{"formula": "monoclinic (P21/c) ZrO2 with Y on 6.25% of the cation sites and compensating vacancies on 1.56% of the O sites, with the dopants filling adjacent cation planes in turn, normal to the polar phase's c axis", "case": "stress-free, Zr30Y2O63 cell", "xc": "PBEsol", "minimum pseudocubic lattice parameter [Å]": 5.156, "intermediate edge length of the pseudocubic cell [Å]": 5.217, "longest cell edge in the pseudocubic setting [Å]": 5.317}
{"formula": "yttrium and silicon co-doped monoclinic ZrO2 (P21/c) on 6.25% and 3.12% of cation sites respectively, with 1.56% of O sites vacant for charge compensation", "case": "stress-free, one quasi-random Zr29Y2SiO63 cell", "xc": "r2SCAN", "remark": "not checked against measurements", "minimum pseudocubic lattice parameter [Å]": 5.179, "intermediate edge length of the pseudocubic cell [Å]": 5.206, "longest cell edge in the pseudocubic setting [Å]": 5.372}
{"formula": "lanthanum and tungsten co-doped HfO2, monoclinic P21/c polymorph, 6.25% and 3.12% of cation sites respectively", "case": "stress-free, one quasi-random Hf29La2WO64 cell", "xc": "LDA", "remark": "not checked against measurements", "minimum pseudocubic lattice parameter [Å]": 5.086, "intermediate edge length of the pseudocubic cell [Å]": 5.175, "longest cell edge in the pseudocubic setting [Å]": 5.235}
{"formula": "Ge:ZrO2, tetragonal P42/nmc, 6.25% cation-site substitution with 3.12% O-site vacancies that are not charge-compensated", "case": "stress-free, one quasi-random Zr30Ge2O62 cell", "xc": "LDA", "remark": "not checked against measurements", "minimum pseudocubic lattice parameter [Å]": 5.034, "intermediate edge length of the pseudocubic cell [Å]": 5.035, "longest cell edge in the pseudocubic setting [Å]": 5.104}
{"formula": "monoclinic HfO2 (P21/c) alloyed with Ti at 6.25% of the metal sites", "case": "clamped to the polar phase's (111) plane at +2% biaxial strain, in its own lowest orientation, one quasi-random Hf30Ti2O64 cell", "xc": "r²SCAN+rVV10", "remark": "not checked against measurements", "minimum pseudocubic lattice parameter [Å]": 4.915, "intermediate edge length of the pseudocubic cell [Å]": 5.085, "longest cell edge in the pseudocubic setting [Å]": 5.281}
{"formula": "(Lu, Ta):HfO2, antipolar orthorhombic Pbca, Lu/(all cations) = 6.25%, Ta/(all cations) = 6.25%", "case": "stress-free, one quasi-random Hf28Lu2Ta2O64 cell", "xc": "r2SCAN", "remark": "not checked against measurements", "minimum pseudocubic lattice parameter [Å]": 5.010, "intermediate edge length of the pseudocubic cell [Å]": 5.067, "longest cell edge in the pseudocubic setting [Å]": 5.230}
{"formula": "tetragonal P42/nmc phase of HfO2 with Y (6.25% of cation sites) and Ti (3.12% of cation sites), charge-balanced by vacancies on 1.56% of the O sublattice", "case": "stress-free, one quasi-random Hf29Y2TiO63 cell", "xc": "HSE06", "remark": "not checked against measurements; the tetragonal cell is distorted, and is tetragonal only on average", "minimum pseudocubic lattice parameter [Å]": 5.082, "intermediate edge length of the pseudocubic cell [Å]": 5.086, "longest cell edge in the pseudocubic setting [Å]": 5.170}
{"formula": "Hf0.75Zr0.25O2:Sr (6.25 cat%) in the monoclinic P21/c phase with compensating V_O on 3.12% of sites", "case": "stress-free, one quasi-random Hf23Zr7Sr2O62 cell", "xc": "r2SCAN", "remark": "not checked against measurements", "minimum pseudocubic lattice parameter [Å]": 5.131, "intermediate edge length of the pseudocubic cell [Å]": 5.232, "longest cell edge in the pseudocubic setting [Å]": 5.316}
{"formula": "Pbcn-HfO2 containing 6.25 at.% V (cation basis) and 3.12 at.% N (anion basis)", "case": "stress-free, one quasi-random Hf30V2O62N2 cell", "xc": "r²SCAN+rVV10", "remark": "not checked against measurements", "minimum pseudocubic lattice parameter [Å]": 4.880, "intermediate edge length of the pseudocubic cell [Å]": 5.171, "longest cell edge in the pseudocubic setting [Å]": 5.701}
{"formula": "Ge:Hf0.5Zr0.5O2, tetragonal P42/nmc, 6.25% cation-site substitution with 3.12% O-site vacancies that are not charge-compensated", "case": "stress-free, one quasi-random Hf15Zr15Ge2O62 cell", "xc": "PBEsol", "remark": "not checked against measurements", "minimum pseudocubic lattice parameter [Å]": 5.062, "intermediate edge length of the pseudocubic cell [Å]": 5.063, "longest cell edge in the pseudocubic setting [Å]": 5.163}
{"formula": "antipolar o-Hf0.5Zr0.5O2 (Pbca) with 9.38% Mg cation substitution compensated by 4.69% vacancies on the O sublattice", "case": "stress-free, one quasi-random Zr15Hf14Mg3O61 cell", "xc": "PBEsol", "remark": "not checked against measurements", "minimum pseudocubic lattice parameter [Å]": 5.021, "intermediate edge length of the pseudocubic cell [Å]": 5.075, "longest cell edge in the pseudocubic setting [Å]": 5.174}
{"formula": "monoclinic (P21/c) HfO2 with Si on 9.38% of the cation sites", "case": "stress-free, one quasi-random Hf29Si3O64 cell", "xc": "r2SCAN", "remark": "not checked against measurements; the monoclinic phase is strongly distorted", "minimum pseudocubic lattice parameter [Å]": 5.066, "intermediate edge length of the pseudocubic cell [Å]": 5.076, "longest cell edge in the pseudocubic setting [Å]": 5.354}
{"formula": "tetragonal P42/nmc Hf0.5Zr0.5O2", "case": "clamped to the polar phase's (001) plane at +1% biaxial strain, in its own lowest orientation, one quasi-random Hf16Zr16O64 cell", "xc": "r2SCAN", "remark": "not checked against measurements", "minimum pseudocubic lattice parameter [Å]": 5.054, "intermediate edge length of the pseudocubic cell [Å]": 5.101, "longest cell edge in the pseudocubic setting [Å]": 5.319}
{"formula": "Hf0.5Zr0.5O2 in the tetragonal P42/nmc structure with Bi replacing 12.5% of the cations, charge-balanced by vacancies on 3.12% of the O sites", "case": "stress-free, one quasi-random Hf14Zr14Bi4O62 cell", "xc": "r2SCAN", "remark": "not checked against measurements; the tetragonal cell is distorted, and is tetragonal only on average", "minimum pseudocubic lattice parameter [Å]": 5.128, "intermediate edge length of the pseudocubic cell [Å]": 5.141, "longest cell edge in the pseudocubic setting [Å]": 5.245}
{"formula": "polar orthorhombic (Pca21) Hf0.5Zr0.5O2 with Ti on 6.25% of the cation sites", "case": "clamped to the polar phase's (111) plane at -2% biaxial strain, in its own lowest orientation, one quasi-random Hf15Zr15Ti2O64 cell", "xc": "PBEsol", "remark": "not checked against measurements", "minimum pseudocubic lattice parameter [Å]": 4.987, "intermediate edge length of the pseudocubic cell [Å]": 5.001, "longest cell edge in the pseudocubic setting [Å]": 5.185}
{"formula": "polar orthorhombic (Pca21) ZrO2 with Si on 6.25% of the cation sites", "case": "clamped to the polar phase's (111) plane at 0% biaxial strain, in its own lowest orientation, one quasi-random Zr30Si2O64 cell", "xc": "r2SCAN", "remark": "not checked against measurements", "minimum pseudocubic lattice parameter [Å]": 5.064, "intermediate edge length of the pseudocubic cell [Å]": 5.070, "longest cell edge in the pseudocubic setting [Å]": 5.310}